Relaxed structures from a DFT study of S substituting for Al at the coincidence interface of IrAl(110) with O-terminated α-quartz SiO2(0001)

They can include metastable forms and reference structures, such as a clean host or a free molecule. Learned potentials proposed many of the starting structures, and made any amorphous part.

A slab (Al62Ir63O72SSi30), relaxed in r2SCAN with the first 38 atoms held:
228
Lattice="0 8.4671 0 -14.9678 0 0 0 0 37.18" pbc="T T F"
Si -12.215 1.579 15.008
Si -9.733 5.807 15.061
Si -14.733 5.739 15.227
Si -7.29 1.727 15.259
Si -2.18 1.705 15.303
Si -4.706 5.992 15.285
O -13.592 0.952 15.493
O -0.994 4.904 15.822
O -10.976 5.304 15.922
O -5.91 1.82 16.134
O -8.476 5.984 16.102
O -3.346 6.146 16.165
O -8.473 1.477 16.342
O -11.264 1.665 16.34
O -3.3 1.253 16.43
O -0.937 1.65 16.403
O -5.817 5.534 16.43
O -13.713 5.913 16.502
Al -14.182 0.908 17.114
Al -2.096 5.154 17.146
Al -4.886 0.878 17.309
Al -7.585 5.045 17.321
Al -10.785 0.637 17.728
Al -10.874 5.057 17.655
Al -1.925 0.715 17.847
Al -7.863 0.76 17.882
Al -13.788 4.834 17.921
Ir -12.205 2.905 18.034
Al -4.857 4.988 17.969
Ir -9.213 7.127 18.039
Ir -6.293 2.949 18.109
Ir -0.476 2.998 18.096
Ir -9.199 3.079 18.081
Ir -3.297 3.081 18.127
Ir -3.395 7.19 18.108
Ir -12.468 7.272 18.088
Ir -6.241 7.305 18.103
Ir -0.278 7.27 18.103
O -8.785 2.972 6.513
O -11.351 7.253 6.539
O -6.067 7.254 6.506
O -13.939 2.917 6.643
O -3.562 3.072 6.628
O -1.344 7.321 6.62
O -4.602 2.249 7.549
O -7.072 6.505 7.525
O -12.172 6.411 7.646
O -2.258 6.451 7.625
O -9.66 2.238 7.654
O -14.809 2.134 7.753
Si -8.688 3.485 8.043
Si -11.263 7.684 8.095
Si -6.127 7.718 8.053
Si -13.859 3.382 8.19
Si -3.712 3.448 8.193
Si -1.346 7.67 8.198
O -6.767 0.636 8.504
O -9.305 4.871 8.516
O -11.973 0.528 8.654
O -14.519 4.741 8.696
O -4.416 4.789 8.687
O -2.049 0.508 8.782
O -7.415 3.151 8.979
O -9.953 7.381 8.991
O -12.583 3.053 9.117
O -4.96 7.347 9.105
O -0.109 7.289 9.158
O -2.58 3.051 9.274
Si -6.921 1.76 9.643
Si -9.426 6.002 9.656
Si -12.031 1.68 9.777
Si -14.522 5.913 9.803
Si -4.468 5.964 9.784
Si -2.072 1.652 9.912
O -10.563 1.951 10.393
O -5.515 2.029 10.405
O -13.037 6.185 10.369
O -3.012 6.207 10.443
O -7.994 6.26 10.368
O -0.61 1.882 10.551
O -8.012 1.251 10.716
O -10.498 5.495 10.755
O -13.053 1.205 10.944
O -0.546 5.467 11.014
O -5.508 5.553 10.954
O -3.106 1.201 11.082
Si -9.444 1.414 11.432
Si -11.936 5.699 11.454
Si -7.003 5.727 11.534
Si -4.59 1.52 11.633
Si -2.014 5.74 11.629
Si -14.475 1.467 11.662
O -9.861 8.439 12.018
O -12.392 4.292 12.09
O -7.499 4.296 12.091
O -5.234 0.207 12.31
O -2.579 4.405 12.344
O -14.941 0.13 12.437
O -9.313 2.476 12.64
O -11.837 6.822 12.607
O -14.356 2.674 12.727
O -1.956 6.905 12.742
O -4.505 2.665 12.773
O -6.984 6.782 12.765
Si -10.816 7.914 13.217
Si -8.434 3.673 13.255
Si -13.299 3.753 13.312
Si -6.14 7.971 13.447
Si -3.546 3.759 13.459
Si -0.986 7.943 13.508
O -11.605 0.706 13.804
O -9.402 4.804 13.839
O -14.095 4.983 13.962
O -7.146 0.54 14.161
O -1.943 0.605 14.17
O -4.499 4.859 14.162
O -12.371 3.077 14.431
O -9.95 7.266 14.4
O -7.509 3.116 14.464
O -2.626 3.065 14.602
O -5.147 7.372 14.59
O -0.203 7.199 14.694
Ir -9.327 0.697 20.048
Al -13.787 2.797 19.976
Al -10.787 2.825 20.023
Al -10.816 7.047 19.962
Al -1.821 7.05 20.032
Ir -12.288 0.705 20.076
Ir -6.334 0.72 20.11
Ir -3.337 0.711 20.08
Ir -0.348 0.746 20.089
Al -7.813 2.836 20.063
Al -4.822 2.812 20.081
Al -1.849 2.846 20.113
Ir -12.31 4.934 20.05
Ir -6.335 4.949 20.094
Ir -0.325 4.94 20.078
Ir -9.328 4.951 20.078
Ir -3.322 4.969 20.131
Al -7.814 7.042 20.059
Al -13.822 7.072 20.101
Al -4.829 7.074 20.112
Al -13.791 0.72 22.13
Al -10.83 0.71 22.132
Al -7.832 0.71 22.141
Al -1.837 0.717 22.133
Al -13.816 4.946 22.128
Al -10.804 4.95 22.128
Al -4.83 0.715 22.158
Ir -12.31 2.834 22.167
Ir -9.318 2.812 22.178
Ir -6.333 2.83 22.207
Ir -3.338 2.833 22.199
Ir -0.325 2.824 22.194
Al -7.839 4.953 22.152
Al -4.834 4.952 22.155
Al -1.818 4.954 22.164
Ir -12.303 7.046 22.177
Ir -9.333 7.07 22.182
Ir -6.335 7.057 22.206
Ir -3.323 7.059 22.209
Ir -0.339 7.074 22.189
Ir -12.308 0.703 24.269
Ir -9.327 0.709 24.282
Ir -6.342 0.699 24.277
Ir -3.331 0.697 24.252
Ir -0.318 0.703 24.264
Al -13.804 2.832 24.297
Al -10.82 2.828 24.273
Al -7.819 2.833 24.305
Al -4.829 2.826 24.297
Al -1.83 2.823 24.285
Ir -12.31 4.943 24.261
Ir -9.32 4.941 24.266
Ir -3.33 4.933 24.282
Ir -6.325 4.951 24.295
Ir -0.336 4.951 24.276
Al -13.791 7.06 24.297
Al -10.835 7.063 24.315
Al -7.843 7.059 24.299
Al -4.82 7.055 24.305
Al -1.827 7.058 24.317
Ir -12.287 2.825 26.343
Ir -0.341 2.829 26.347
Al -13.793 0.72 26.425
Al -10.811 0.711 26.422
Al -7.844 0.719 26.418
Al -4.861 0.698 26.368
Al -1.789 0.692 26.354
Ir -3.33 2.749 26.35
Ir -6.323 2.831 26.37
Ir -9.326 2.858 26.36
Al -13.797 4.94 26.398
Al -7.819 4.943 26.437
Al -4.778 4.927 26.436
Al -1.88 4.937 26.419
Al -10.826 4.953 26.387
Ir -9.332 7.037 26.38
Ir -12.322 7.065 26.434
Ir -6.344 7.057 26.386
Ir -3.332 7.074 26.367
Ir -0.296 7.06 26.389
Ir -3.319 0.639 28.372
Ir -9.319 0.739 28.412
Ir -12.279 0.874 28.444
Ir -12.314 4.88 28.429
Ir -0.334 4.933 28.414
Ir -6.262 0.749 28.466
Ir -0.397 0.799 28.45
Al -7.791 2.781 28.543
Ir -9.317 4.965 28.494
Ir -6.313 4.987 28.493
Ir -3.329 5.22 28.536
Al -13.839 2.829 28.554
Al -10.779 2.878 28.648
Al -4.916 7.115 28.634
Al -1.648 7.098 28.648
Al -7.816 7.176 28.568
Ir -1.996 2.949 28.736
Al -10.812 7.027 28.729
Ir -4.663 2.946 28.757
Ir -13.84 7.157 28.915
Al -13.802 5.19 30.339
S -12.21 8.005 30.331
Al -4.744 1.179 30.418
Al -1.9 1.202 30.423
Al -7.834 4.99 30.363
Al -3.315 3.641 30.667

A slab (Al62Ir63O72SSi30), relaxed in r2SCAN with the first 38 atoms held:
228
Lattice="0 8.4671 0 -14.9678 0 0 0 0 37.18" pbc="T T F"
Si -12.215 1.579 15.008
Si -9.733 5.807 15.061
Si -14.733 5.739 15.227
Si -7.29 1.727 15.259
Si -2.18 1.705 15.303
Si -4.706 5.992 15.285
O -13.592 0.952 15.493
O -0.994 4.904 15.822
O -10.976 5.304 15.922
O -5.91 1.82 16.134
O -8.476 5.984 16.102
O -3.346 6.146 16.165
O -8.473 1.477 16.342
O -11.264 1.665 16.34
O -3.3 1.253 16.43
O -0.937 1.65 16.403
O -5.817 5.534 16.43
O -13.713 5.913 16.502
Al -14.182 0.908 17.114
Al -2.096 5.154 17.146
Al -4.886 0.878 17.309
Al -7.585 5.045 17.321
Al -10.785 0.637 17.728
Al -10.874 5.057 17.655
Al -1.925 0.715 17.847
Al -7.863 0.76 17.882
Al -13.788 4.834 17.921
Ir -12.205 2.905 18.034
Al -4.857 4.988 17.969
Ir -9.213 7.127 18.039
Ir -6.293 2.949 18.109
Ir -0.476 2.998 18.096
Ir -9.199 3.079 18.081
Ir -3.297 3.081 18.127
Ir -3.395 7.19 18.108
Ir -12.468 7.272 18.088
Ir -6.241 7.305 18.103
Ir -0.278 7.27 18.103
O -8.784 2.973 6.512
O -11.351 7.251 6.54
O -6.067 7.252 6.507
O -13.938 2.916 6.644
O -3.56 3.073 6.628
O -1.343 7.324 6.619
O -4.602 2.249 7.549
O -7.073 6.503 7.526
O -12.173 6.41 7.648
O -2.258 6.452 7.623
O -9.66 2.238 7.652
O -14.809 2.132 7.754
Si -8.688 3.485 8.043
Si -11.264 7.683 8.096
Si -6.127 7.717 8.053
Si -13.86 3.381 8.191
Si -3.711 3.448 8.193
Si -1.346 7.67 8.198
O -6.767 0.636 8.502
O -9.306 4.87 8.516
O -11.972 0.528 8.652
O -14.52 4.74 8.697
O -4.416 4.789 8.687
O -2.049 0.507 8.784
O -7.415 3.15 8.979
O -9.953 7.381 8.991
O -12.584 3.053 9.119
O -4.96 7.347 9.105
O -0.108 7.288 9.158
O -2.579 3.051 9.274
Si -6.921 1.759 9.642
Si -9.426 6.001 9.656
Si -12.031 1.679 9.777
Si -14.522 5.912 9.803
Si -4.468 5.964 9.783
Si -2.071 1.652 9.913
O -10.563 1.951 10.393
O -5.516 2.027 10.405
O -13.037 6.183 10.369
O -3.012 6.206 10.443
O -7.993 6.259 10.368
O -0.609 1.883 10.551
O -8.013 1.249 10.714
O -10.497 5.495 10.755
O -13.053 1.202 10.944
O -0.546 5.468 11.014
O -5.508 5.553 10.954
O -3.106 1.203 11.083
Si -9.444 1.413 11.432
Si -11.936 5.699 11.454
Si -7.002 5.727 11.534
Si -4.59 1.521 11.633
Si -2.014 5.74 11.629
Si -14.474 1.466 11.662
O -9.86 8.439 12.019
O -12.391 4.292 12.091
O -7.498 4.297 12.092
O -5.232 0.207 12.311
O -2.578 4.405 12.344
O -14.942 0.129 12.437
O -9.311 2.477 12.639
O -11.837 6.823 12.606
O -14.354 2.673 12.727
O -1.957 6.905 12.743
O -4.506 2.667 12.772
O -6.984 6.783 12.764
Si -10.816 7.914 13.217
Si -8.434 3.673 13.255
Si -13.298 3.753 13.312
Si -6.139 7.972 13.447
Si -3.546 3.759 13.459
Si -0.986 7.942 13.508
O -11.606 0.706 13.804
O -9.402 4.804 13.839
O -14.096 4.983 13.962
O -7.146 0.541 14.161
O -1.943 0.605 14.17
O -4.498 4.86 14.161
O -12.371 3.078 14.432
O -9.951 7.266 14.401
O -7.51 3.117 14.465
O -2.626 3.065 14.602
O -5.148 7.372 14.591
O -0.203 7.199 14.694
Al -13.788 2.795 19.974
Al -10.786 2.823 20.022
Ir -12.31 4.934 20.045
Al -10.813 7.046 19.962
Al -1.825 7.048 20.031
Ir -12.287 0.703 20.071
Ir -9.324 0.695 20.051
Ir -6.334 0.719 20.113
Ir -3.342 0.709 20.082
Ir -0.352 0.745 20.085
Al -7.812 2.835 20.065
Al -4.825 2.81 20.084
Al -1.853 2.844 20.113
Ir -6.336 4.946 20.098
Ir -0.33 4.938 20.074
Ir -9.326 4.95 20.081
Ir -3.327 4.967 20.133
Al -7.813 7.04 20.061
Al -13.823 7.071 20.099
Al -4.833 7.072 20.115
Al -13.794 0.719 22.122
Al -10.827 0.71 22.129
Al -7.831 0.709 22.147
Al -1.842 0.714 22.133
Al -13.816 4.942 22.121
Al -10.804 4.948 22.125
Al -4.834 0.71 22.167
Ir -12.31 2.832 22.157
Ir -9.318 2.814 22.18
Ir -6.335 2.827 22.213
Ir -3.343 2.829 22.202
Ir -0.329 2.821 22.188
Al -4.838 4.95 22.162
Al -7.837 4.95 22.158
Al -1.824 4.95 22.162
Ir -12.302 7.046 22.164
Ir -9.33 7.068 22.188
Ir -6.337 7.055 22.213
Ir -3.328 7.054 22.213
Ir -0.346 7.07 22.18
Ir -12.309 4.938 24.239
Ir -12.31 0.704 24.251
Ir -9.327 0.716 24.288
Ir -6.346 0.694 24.287
Ir -3.332 0.692 24.256
Ir -0.323 0.699 24.254
Al -13.805 2.828 24.286
Al -10.823 2.825 24.276
Al -7.821 2.829 24.319
Al -4.834 2.82 24.31
Al -1.829 2.816 24.286
Ir -9.322 4.938 24.274
Ir -6.33 4.948 24.302
Ir -3.334 4.927 24.288
Ir -0.341 4.944 24.265
Al -4.825 7.05 24.319
Al -13.802 7.054 24.262
Al -10.821 7.061 24.303
Al -7.849 7.057 24.315
Al -1.831 7.053 24.32
Ir -12.295 2.838 26.333
Ir -0.338 2.822 26.344
Ir -12.341 7.043 26.347
Al -13.791 0.721 26.398
Al -10.837 0.707 26.397
Al -7.853 0.717 26.435
Al -4.861 0.695 26.373
Al -1.779 0.682 26.368
Ir -3.318 2.74 26.352
Ir -6.33 2.826 26.381
Ir -9.333 2.859 26.382
Al -13.81 4.925 26.38
Al -7.829 4.944 26.447
Al -4.78 4.918 26.445
Al -1.872 4.931 26.428
Al -10.825 4.952 26.391
Ir -9.339 7.043 26.415
Ir -0.293 7.049 26.368
Ir -6.353 7.056 26.396
Ir -3.332 7.064 26.374
Ir -3.316 0.613 28.378
Ir -9.389 0.748 28.407
Ir -12.308 0.802 28.4
Ir -12.333 4.871 28.397
Ir -0.32 4.907 28.414
Ir -6.27 0.748 28.464
Ir -0.361 0.807 28.455
Ir -9.34 4.895 28.486
Ir -6.326 4.965 28.477
Ir -3.323 5.218 28.538
Al -13.82 2.814 28.596
Al -7.815 2.771 28.585
Al -4.941 7.094 28.648
Al -10.843 2.844 28.669
Ir -4.647 2.929 28.748
Ir -1.987 2.937 28.736
Al -11.024 7.069 28.663
Al -1.596 7.09 28.651
Al -7.812 7.176 28.653
Ir -13.776 7.153 28.799
Al -13.762 5.368 30.345
Al -4.745 1.167 30.412
Al -1.886 1.185 30.415
Al -7.655 4.934 30.461
S -9.274 6.521 30.492
Al -3.301 3.628 30.667

A slab (Al62Ir63O72SSi30), relaxed in r2SCAN with the first 38 atoms held:
228
Lattice="0 8.4671 0 -14.9678 0 0 0 0 37.18" pbc="T T F"
Si -12.215 1.579 15.008
Si -9.733 5.807 15.061
Si -14.733 5.739 15.227
Si -7.29 1.727 15.259
Si -2.18 1.705 15.303
Si -4.706 5.992 15.285
O -13.592 0.952 15.493
O -0.994 4.904 15.822
O -10.976 5.304 15.922
O -5.91 1.82 16.134
O -8.476 5.984 16.102
O -3.346 6.146 16.165
O -8.473 1.477 16.342
O -11.264 1.665 16.34
O -3.3 1.253 16.43
O -0.937 1.65 16.403
O -5.817 5.534 16.43
O -13.713 5.913 16.502
Al -14.182 0.908 17.114
Al -2.096 5.154 17.146
Al -4.886 0.878 17.309
Al -7.585 5.045 17.321
Al -10.785 0.637 17.728
Al -10.874 5.057 17.655
Al -1.925 0.715 17.847
Al -7.863 0.76 17.882
Al -13.788 4.834 17.921
Ir -12.205 2.905 18.034
Al -4.857 4.988 17.969
Ir -9.213 7.127 18.039
Ir -6.293 2.949 18.109
Ir -0.476 2.998 18.096
Ir -9.199 3.079 18.081
Ir -3.297 3.081 18.127
Ir -3.395 7.19 18.108
Ir -12.468 7.272 18.088
Ir -6.241 7.305 18.103
Ir -0.278 7.27 18.103
O -8.783 2.973 6.513
O -11.353 7.249 6.541
O -6.068 7.251 6.509
O -13.94 2.916 6.645
O -3.559 3.075 6.628
O -1.343 7.326 6.62
O -4.602 2.252 7.547
O -7.074 6.504 7.529
O -12.174 6.41 7.65
O -2.258 6.454 7.623
O -9.659 2.239 7.652
O -14.81 2.133 7.756
Si -8.687 3.486 8.043
Si -11.265 7.683 8.097
Si -6.127 7.718 8.055
Si -13.861 3.382 8.193
Si -3.711 3.449 8.193
Si -1.346 7.672 8.2
O -6.766 0.638 8.502
O -9.306 4.871 8.517
O -11.973 0.529 8.652
O -14.521 4.74 8.698
O -4.415 4.791 8.687
O -2.05 0.508 8.786
O -7.415 3.152 8.98
O -9.954 7.381 8.992
O -12.585 3.053 9.12
O -4.961 7.348 9.107
O -0.109 7.289 9.159
O -2.58 3.052 9.274
Si -6.921 1.76 9.643
Si -9.427 6.001 9.657
Si -12.032 1.679 9.778
Si -14.523 5.913 9.804
Si -4.468 5.965 9.784
Si -2.072 1.653 9.914
O -10.564 1.95 10.393
O -5.516 2.027 10.406
O -13.038 6.184 10.37
O -3.012 6.207 10.444
O -7.994 6.26 10.369
O -0.609 1.885 10.551
O -8.013 1.249 10.714
O -10.498 5.494 10.756
O -13.053 1.202 10.945
O -0.546 5.468 11.016
O -5.508 5.553 10.955
O -3.105 1.204 11.084
Si -9.444 1.413 11.432
Si -11.936 5.698 11.454
Si -7.003 5.727 11.534
Si -4.59 1.52 11.634
Si -2.015 5.739 11.63
Si -14.475 1.466 11.662
O -9.861 8.438 12.019
O -12.392 4.292 12.091
O -7.498 4.297 12.092
O -5.232 0.206 12.311
O -2.58 4.403 12.343
O -14.944 0.129 12.436
O -9.312 2.476 12.639
O -11.837 6.822 12.607
O -14.355 2.672 12.728
O -1.959 6.903 12.746
O -4.507 2.665 12.774
O -6.984 6.782 12.765
Si -10.816 7.914 13.217
Si -8.434 3.673 13.255
Si -13.299 3.752 13.313
Si -6.14 7.971 13.447
Si -3.546 3.759 13.459
Si -0.987 7.942 13.508
O -11.605 0.706 13.804
O -9.402 4.804 13.839
O -14.096 4.982 13.963
O -7.147 0.54 14.161
O -1.944 0.604 14.171
O -4.499 4.86 14.161
O -12.371 3.078 14.432
O -9.95 7.267 14.401
O -7.51 3.117 14.465
O -2.626 3.065 14.602
O -5.148 7.373 14.591
O -0.203 7.2 14.694
Ir -9.325 0.694 20.05
Al -13.787 2.795 19.976
Al -10.786 2.822 20.023
Ir -12.309 4.932 20.048
Al -10.814 7.045 19.961
Al -1.823 7.049 20.031
Ir -12.288 0.702 20.074
Ir -6.333 0.72 20.111
Ir -3.338 0.71 20.083
Ir -0.35 0.745 20.088
Al -7.812 2.835 20.065
Al -4.823 2.811 20.083
Al -1.85 2.844 20.113
Ir -9.326 4.949 20.079
Ir -6.335 4.948 20.096
Ir -0.327 4.938 20.075
Ir -3.324 4.968 20.132
Al -7.813 7.041 20.06
Al -13.822 7.07 20.099
Al -4.831 7.074 20.114
Al -13.792 0.719 22.128
Al -10.829 0.708 22.131
Al -7.83 0.709 22.145
Al -1.837 0.717 22.135
Al -13.816 4.941 22.122
Al -10.802 4.945 22.125
Al -4.832 0.714 22.164
Ir -12.309 2.829 22.164
Ir -9.318 2.807 22.181
Ir -6.333 2.83 22.21
Ir -3.339 2.832 22.202
Ir -0.326 2.822 22.192
Al -7.838 4.951 22.156
Al -4.835 4.952 22.159
Al -1.822 4.952 22.162
Ir -12.301 7.042 22.17
Ir -9.33 7.065 22.184
Ir -6.336 7.057 22.21
Ir -3.325 7.059 22.212
Ir -0.342 7.071 22.184
Ir -12.309 4.934 24.247
Ir -12.305 0.699 24.264
Ir -9.328 0.705 24.283
Ir -6.345 0.7 24.283
Ir -3.33 0.699 24.256
Ir -0.318 0.703 24.261
Al -13.806 2.825 24.292
Al -10.823 2.824 24.28
Al -7.817 2.832 24.308
Al -4.828 2.827 24.303
Al -1.828 2.821 24.29
Ir -9.322 4.935 24.271
Ir -3.329 4.933 24.289
Ir -0.339 4.945 24.267
Ir -6.324 4.954 24.3
Al -13.794 7.057 24.273
Al -10.827 7.059 24.303
Al -7.848 7.06 24.309
Al -4.82 7.057 24.312
Al -1.828 7.059 24.316
Ir -12.305 2.82 26.347
Al -13.786 0.716 26.431
Al -10.828 0.71 26.433
Al -7.852 0.724 26.44
Al -4.858 0.702 26.371
Al -1.78 0.694 26.367
Ir -9.317 2.844 26.363
Ir -6.318 2.836 26.375
Ir -3.325 2.753 26.36
Ir -0.341 2.827 26.351
Al -13.807 4.931 26.372
Al -10.835 4.945 26.387
Al -7.82 4.948 26.431
Al -4.776 4.932 26.443
Al -1.877 4.94 26.433
Ir -12.328 7.055 26.391
Ir -9.347 7.052 26.398
Ir -6.348 7.067 26.392
Ir -3.328 7.078 26.372
Ir -0.292 7.062 26.358
Ir -3.314 0.648 28.377
Ir -12.369 4.873 28.417
Ir -0.312 4.931 28.401
Ir -6.259 0.763 28.466
Ir -0.373 0.824 28.471
Ir -12.253 0.9 28.49
Ir -9.403 0.853 28.484
Al -7.795 2.801 28.542
Ir -9.312 5 28.478
Ir -6.316 4.999 28.494
Ir -3.338 5.24 28.545
Al -7.853 7.222 28.545
Al -13.849 2.829 28.612
Al -10.793 2.96 28.637
Al -4.926 7.127 28.646
Al -1.621 7.107 28.631
Ir -1.995 2.968 28.746
Al -10.99 6.931 28.711
Ir -4.661 2.958 28.767
Ir -13.83 7.184 28.797
S -10.848 0.07 30.267
Al -4.745 1.181 30.416
Al -1.897 1.216 30.429
Al -7.843 5.042 30.351
Al -13.8 5.418 30.354
Al -3.308 3.664 30.672

A slab (Al62Ir63O72SSi30), relaxed in r2SCAN with the first 38 atoms held:
228
Lattice="0 8.4671 0 -14.9678 0 0 0 0 37.18" pbc="T T F"
Si -12.215 1.579 15.008
Si -9.733 5.807 15.061
Si -14.733 5.739 15.227
Si -7.29 1.727 15.259
Si -2.18 1.705 15.303
Si -4.706 5.992 15.285
O -13.592 0.952 15.493
O -0.994 4.904 15.822
O -10.976 5.304 15.922
O -5.91 1.82 16.134
O -8.476 5.984 16.102
O -3.346 6.146 16.165
O -8.473 1.477 16.342
O -11.264 1.665 16.34
O -3.3 1.253 16.43
O -0.937 1.65 16.403
O -5.817 5.534 16.43
O -13.713 5.913 16.502
Al -14.182 0.908 17.114
Al -2.096 5.154 17.146
Al -4.886 0.878 17.309
Al -7.585 5.045 17.321
Al -10.785 0.637 17.728
Al -10.874 5.057 17.655
Al -1.925 0.715 17.847
Al -7.863 0.76 17.882
Al -13.788 4.834 17.921
Ir -12.205 2.905 18.034
Al -4.857 4.988 17.969
Ir -9.213 7.127 18.039
Ir -6.293 2.949 18.109
Ir -0.476 2.998 18.096
Ir -9.199 3.079 18.081
Ir -3.297 3.081 18.127
Ir -3.395 7.19 18.108
Ir -12.468 7.272 18.088
Ir -6.241 7.305 18.103
Ir -0.278 7.27 18.103
O -8.784 2.972 6.511
O -11.353 7.251 6.539
O -6.069 7.253 6.506
O -13.94 2.916 6.642
O -3.562 3.072 6.627
O -1.344 7.322 6.618
O -4.602 2.249 7.548
O -7.073 6.504 7.526
O -12.173 6.41 7.647
O -2.259 6.452 7.623
O -9.66 2.238 7.652
O -14.809 2.133 7.754
Si -8.688 3.485 8.042
Si -11.264 7.683 8.095
Si -6.127 7.718 8.053
Si -13.859 3.382 8.189
Si -3.712 3.448 8.192
Si -1.346 7.67 8.197
O -6.767 0.636 8.503
O -9.306 4.87 8.515
O -11.973 0.527 8.653
O -14.519 4.741 8.695
O -4.416 4.789 8.686
O -2.049 0.508 8.781
O -7.416 3.15 8.978
O -9.953 7.381 8.989
O -12.582 3.053 9.116
O -4.96 7.347 9.104
O -0.109 7.289 9.157
O -2.58 3.051 9.273
Si -6.921 1.76 9.642
Si -9.426 6.001 9.655
Si -12.031 1.679 9.776
Si -14.523 5.912 9.802
Si -4.469 5.964 9.783
Si -2.072 1.652 9.911
O -10.563 1.951 10.392
O -5.516 2.029 10.404
O -13.038 6.184 10.369
O -3.012 6.207 10.443
O -7.994 6.26 10.367
O -0.611 1.882 10.551
O -8.012 1.25 10.715
O -10.498 5.495 10.754
O -13.053 1.206 10.943
O -0.547 5.467 11.013
O -5.509 5.553 10.953
O -3.107 1.201 11.081
Si -9.444 1.414 11.431
Si -11.936 5.699 11.453
Si -7.003 5.727 11.533
Si -4.59 1.52 11.632
Si -2.014 5.74 11.628
Si -14.475 1.467 11.661
O -9.861 8.439 12.018
O -12.391 4.293 12.09
O -7.499 4.297 12.091
O -5.235 0.207 12.309
O -2.579 4.405 12.344
O -14.941 0.13 12.437
O -9.313 2.477 12.639
O -11.837 6.823 12.606
O -14.356 2.675 12.726
O -1.956 6.906 12.741
O -4.504 2.665 12.772
O -6.984 6.782 12.764
Si -10.816 7.914 13.216
Si -8.435 3.673 13.255
Si -13.298 3.753 13.312
Si -6.14 7.971 13.446
Si -3.546 3.759 13.459
Si -0.986 7.943 13.507
O -11.605 0.706 13.804
O -9.402 4.804 13.839
O -14.095 4.983 13.963
O -7.147 0.54 14.162
O -1.943 0.605 14.17
O -4.499 4.859 14.162
O -12.371 3.077 14.431
O -9.95 7.266 14.4
O -7.51 3.116 14.464
O -2.625 3.065 14.601
O -5.147 7.372 14.589
O -0.203 7.199 14.694
Ir -9.329 0.696 20.047
Al -13.788 2.796 19.979
Al -10.791 2.823 20.026
Al -10.817 7.045 19.961
Al -1.822 7.047 20.03
Ir -12.291 0.703 20.076
Ir -6.333 0.72 20.107
Ir -3.335 0.711 20.08
Ir -0.349 0.744 20.091
Al -7.815 2.835 20.064
Al -4.82 2.811 20.082
Al -1.848 2.845 20.115
Ir -12.311 4.931 20.052
Ir -9.331 4.949 20.081
Ir -6.336 4.947 20.093
Ir -0.327 4.937 20.079
Ir -3.321 4.967 20.132
Al -7.814 7.04 20.058
Al -13.823 7.069 20.1
Al -4.829 7.073 20.111
Al -13.794 0.72 22.13
Al -10.835 0.711 22.129
Al -7.832 0.71 22.133
Al -1.837 0.716 22.135
Al -13.819 4.94 22.129
Al -10.809 4.944 22.133
Al -4.826 0.713 22.152
Ir -12.314 2.833 22.175
Ir -9.324 2.811 22.183
Ir -6.333 2.83 22.203
Ir -3.334 2.832 22.204
Ir -0.327 2.823 22.203
Al -1.818 4.95 22.168
Al -7.84 4.95 22.15
Al -4.833 4.95 22.154
Ir -12.305 7.041 22.174
Ir -9.335 7.067 22.181
Ir -6.334 7.055 22.201
Ir -3.322 7.056 22.21
Ir -0.343 7.068 22.187
Ir -3.332 0.695 24.25
Ir -12.315 0.704 24.26
Ir -9.327 0.708 24.271
Ir -6.337 0.696 24.262
Ir -0.321 0.697 24.261
Al -13.812 2.824 24.324
Al -10.837 2.824 24.294
Al -7.819 2.832 24.296
Al -4.829 2.827 24.288
Al -1.818 2.818 24.315
Ir -12.325 4.94 24.271
Ir -9.325 4.938 24.274
Ir -3.327 4.931 24.286
Ir -0.331 4.947 24.288
Ir -6.328 4.951 24.292
Al -13.804 7.059 24.278
Al -10.838 7.062 24.302
Al -7.842 7.057 24.287
Al -4.816 7.051 24.302
Al -1.821 7.056 24.324
Al -10.804 0.713 26.398
Al -7.818 0.718 26.378
Al -4.862 0.692 26.361
Al -1.804 0.695 26.353
Al -13.822 0.761 26.44
Ir -3.357 2.749 26.356
Ir -12.274 2.8 26.376
Ir -9.309 2.835 26.372
Ir -6.324 2.829 26.359
Ir -0.36 2.809 26.379
Al -13.811 4.895 26.432
Al -7.82 4.942 26.434
Al -4.788 4.929 26.434
Al -1.882 4.931 26.428
Al -10.834 4.955 26.37
Ir -12.343 7.114 26.379
Ir -9.332 7.059 26.376
Ir -6.346 7.056 26.377
Ir -3.327 7.07 26.366
Ir -0.289 7.081 26.385
Ir -3.336 0.628 28.372
Ir -12.299 4.933 28.394
Ir -0.362 4.905 28.409
Ir -9.309 0.728 28.457
Ir -6.287 0.744 28.45
Ir -12.293 0.779 28.531
Al -7.785 2.802 28.532
Al -10.846 2.909 28.544
Ir -9.324 4.974 28.475
Ir -6.325 4.996 28.498
Ir -3.366 5.235 28.535
Al -10.933 7.024 28.55
Ir -0.386 0.817 28.566
Al -4.937 7.122 28.642
Al -1.626 7.087 28.589
Al -7.822 7.154 28.558
Ir -2.012 2.962 28.701
Ir -4.692 2.947 28.759
Ir -13.823 7.023 29.032
S -13.823 0.446 30.235
Al -13.782 4.955 30.298
Al -10.629 0.811 30.434
Al -4.792 1.177 30.402
Al -7.862 4.981 30.363
Al -2.033 1.298 30.458
Al -3.325 3.706 30.638
